First-principles data

| Formula | Space group | Case | Functional | Remark | Substitution energy [eV] |
|---|---|---|---|---|---|
| rhombohedral bismuth ferrite | - | Au(Fe), 1-in-8 replacement | r2SCAN | - | 5.2 |
| Zr2S3Te | C2/m | As substituting for S (site 2 of 3), 1 in 18 | PET-OMat-S+D3(BJ) (machine-learned potential) | - | 2.3 |
| TiPd₄Au₃ | C2/m | Ni(Au) (next to 4 Au and 8 Pd), 1-in-12 replacement | r2SCAN | - | 0.7 |
| chalcopyrite magnesium germanium arsenide | - | Ga(Mg), 1-in-8 replacement | HSE06 | doubtful: it includes the strain energy of another functional's geometry | 1.3 |
| Ti₃AlC | R3̄m | Re(Al), 1-in-7 replacement | r2SCAN | - | 0.9 |
| AgCuInGaSe₄ | I4̄ | Cd(Cu), 1-in-4 replacement | r²SCAN+rVV10+SOC | doubtful: it includes the strain energy of another functional's geometry | 0.3 |
| BeHg₃S₄ | I4̄2m | Bi(Hg) (site 1 of 2), 1-in-24 replacement | r²SCAN+D4 | doubtful | 1.0 |
| ordered ZnSnP₁.₅Sb₀.₅ | C2 | Se(Sb), 1-in-4 replacement | HSE06 | - | 0.0 |